{"formula": "In₃PbRu₂", "sg": "Pmmm, #47", "xc": "r²SCAN", "cell volume per atom [A^3/atom]": 21.6}
{"formula": "C10H10Cl2HgN6O2", "sg": "P-1", "case": "at 3 GPa", "xc": "rVV10", "minimum optical phonon frequency ω_min at the Γ point (imaginary modes negative) [cm-1]": 23.21}
{"formula": "Al₃Cu₃Ru₄", "sg": "Cm, #8", "case": "+1.6% (001) biaxial strain, out-of-plane dimension fixed", "xc": "PET-OMat-S (machine-learned potential)", "E_strained − E_unstrained [meV atom⁻¹]": 7.517, "average in-plane stress (tensile positive) [GPa]": 5.477}
{"formula": "neptunium diarsenide", "sg": "P4/nmm, #129", "xc": "GGA-PBEsol", "magnetization M [μB/atom]": 0.99}
{"formula": "As₂FeHf₄Zr₂", "sg": "Amm2, #38", "case": "[010] axis strained uniaxially by -1%", "xc": "HSE", "calculated energy band gap [eV]": 0.00}
{"formula": "MoPt₂S₆", "sg": "C2/m, #12", "case": "using the MoPt₂Se₆ cell parameters", "xc": "HSE", "magnetization M [μB/atom]": 0.22}
{"formula": "Fe₄V₅W", "sg": "P4/mmm, #123", "xc": "TM", "remark": "doubtful", "magnetization M [μB/atom]": 0.26}
{"formula": "Nb2Cu", "sg": "P63/mmc", "case": "at 5 GPa", "xc": "r²SCAN", "relative volume variation [%]": -2.626}
{"formula": "AlCo₆Ni", "sg": "P4/mmm, #123", "xc": "HSE", "average DOS within approximately ±0.2 eV of the Fermi level [states/eV per atom]": 0.278, "spin polarization near the Fermi level [%]": -32.77, "maximum atom-resolved spin moment [Bohr magnetons]": 2.103}
{"formula": "Al₂GeMgN₄", "sg": "I4̄2m, #121", "xc": "r²SCAN", "conduction-band effective mass [m0]": 0.34}
{"formula": "Al₂Co₃Ga₂", "sg": "R3̄m, #166", "xc": "r²SCAN", "average DOS within approximately ±0.2 eV of the Fermi level [states/eV per atom]": 0.685}
{"formula": "Al₄As₄GaInP₂", "sg": "C2/m, #12", "xc": "mBEEF", "remark": "doubtful: it includes the strain energy of another functional's geometry", "enthalpy of formation [eV/atom]": -0.17}
{"formula": "NaCl-type yttrium monoselenide", "case": "+1.6% axial strain along [001] at fixed cross-section", "xc": "DFT-LDA", "average DOS within approximately ±0.2 eV of the Fermi level [states/eV per atom]": 0.487, "⟨vF⟩ [10⁵ m/s]": 8.479, "E_strained − E_unstrained [meV atom⁻¹]": 3.857, "longitudinal stress in uniaxial tension (+) or compression (−) [GPa]": 3.357}
{"formula": "lead orthogermanate", "sg": "Pmc2₁, #26", "xc": "GGA-PBEsol", "cell volume per atom [A^3/atom]": 17.1}
{"formula": "Ca₂Se₂Te", "sg": "I4/mmm, #139", "case": "using the Ba₂TeSe₂ cell parameters", "xc": "DFT-LDA", "median energy of optical transitions [eV]": 3.336}
{"formula": "GaMn₄Nb₄Ni₄Tl₃", "sg": "P4̄3m, #215", "xc": "r²SCAN", "remark": "not the ground state; doubtful", "cell volume per atom [A^3/atom]": 15.5}
{"formula": "Br₄Cs₂F₂Sn", "sg": "C2/m, #12", "xc": "B3PW91", "calculated energy band gap [eV]": 4.11}
{"formula": "Mg₂SrTe₃", "sg": "P3̄m1, #164", "xc": "DFT-LDA", "mh* (harmonic average over directions) [m0]": 0.274}
{"formula": "ordered SrTa₀.₅Nb₀.₅NO₂", "sg": "P4bm, #100", "xc": "HSE", "density [g/cc]": 6.771, "average nearest-neighbor distance [Å]": 2.050, "length of lattice vector a [Å]": 5.571, "unit-cell parameter c [Å]": 8.551}
{"formula": "RbIF", "sg": "I4/mmm", "xc": "HSE", "enthalpy of formation [eV/atom]": -1.85}
{"formula": "Ni3Pd", "sg": "I4/mmm", "xc": "MACE-MPA-0 (machine-learned potential)", "remark": "without LO-TO splitting", "highest Γ-point phonon frequency [cm-1]": 240}
{"formula": "HgMg₂Se₄Sn", "sg": "Pmm2, #25", "xc": "MACE-MPA-0 (machine-learned potential)", "minimum optical phonon frequency ω_min at the Γ point (imaginary modes negative) [cm-1]": 15.68}
{"formula": "ZnZrO3", "sg": "R3c", "case": "on the lattice of ZnTiO3", "xc": "GGA-PBEsol", "elastic tensor component C33 [GPa]": 264.9, "elastic tensor component C44 [GPa]": 64.86, "isotropic Poisson ratio (VRH)": 0.405, "polycrystalline longitudinal sound velocity [km s⁻¹]": 7.205, "transverse elastic wave velocity in the polycrystal [km s⁻¹]": 2.876, "Debye temperature derived from elastic moduli [K]": 446.9}
{"formula": "CaNb₂S₆", "sg": "C2/m, #12", "xc": "r²SCAN", "average distance from the S site to the atoms in its nearest-neighbour shell [Å]": 2.414}